## Cr3Si-type AlMo₃
PBEsol+DMFT results
largest lasting moment of a d shell in the paramagnet: 0.048 μB
largest instantaneous moment of a d shell: 1.756 μB
mass enhancement of the quasiparticles: 1.101

## W₄TiTa in C2/m
PBEsol+DMFT results
largest lasting moment of a d shell in the paramagnet: 0.084 μB
largest instantaneous moment of a d shell: 1.586 μB
mass enhancement of the quasiparticles: 1.029

## ZnPt₄Ti₂Mg in R3̄m
PBEsol+DMFT results
largest lasting moment of a d shell in the paramagnet: 0.162 μB
largest instantaneous moment of a d shell: 1.568 μB
mass enhancement of the quasiparticles: 1.103

## MnRhCoGe in F-43m, -1% uniaxial strain along [111]
PBEsol+DMFT results
largest lasting moment of a d shell in the paramagnet: 3.635 μB
largest instantaneous moment of a d shell: 3.776 μB

## Ag₃TiZr₂ in P4/mmm, at the lattice parameters of Zr₂TiZn₃
PBEsol+DMFT results
largest lasting moment of a d shell in the paramagnet: 0.648 μB
largest instantaneous moment of a d shell: 1.780 μB
mass enhancement of the quasiparticles: 1.289

## MnPd2Li in Fm-3m
PBEsol+DMFT results
largest lasting moment of a d shell in the paramagnet: 4.004 μB
largest instantaneous moment of a d shell: 4.083 μB

## NiK₂Cl₄ in I4/mmm
PBEsol+DMFT results
largest lasting moment of a d shell in the paramagnet: 1.880 μB
largest instantaneous moment of a d shell: 1.912 μB

## Ag₃V in I4/mmm
PBEsol+DMFT results
remark: not the ground state
largest lasting moment of a d shell in the paramagnet: 3.430 μB
largest instantaneous moment of a d shell: 3.584 μB